Task: estimate the HSE06 ΔSCF on r2SCAN+rVV10 geometries result for an F atom (in F6Mo; bonded to Mo, and to In of the surface; one of 2 alike) of reacted MoF6 (turned into F6MoO (with O from the slab, on In and Zn)) on amorphous InGaZnO₄ with 6.9 OH groups/nm² (areal coverage of 0.86 per square nanometer) (remark: its lab check passed, but had no case like this; one small patch, and a learned potential made the glass; the surface is metastable, as it has a lower form; other products may be lower).
Answer: F 1s binding energy (referenced to the vacuum level of the adsorbate-free surface, calibrated to one measured line) 689.71 eV